Formula	Symmetry	expt.	Method	Volumetric mass density [g/cc]	ΔE vs. competing phases [meV per atom]	Cohesive energy Ec [eV atom⁻¹]
orthorhombic AlLi3As2	#72	AlLi3As2 (orthorhombic CaF2 superstructure, Ibca): density 2.99 g/cm³ (pycnometry)	r2SCAN meta-GGA	3.07	-6	3.11